According to DFT (PBEsol), a (110) thin film of SiS$_2$ (~10 Å thick, outermost S replaced by Te) has a calculated band gap of 1.63 eV.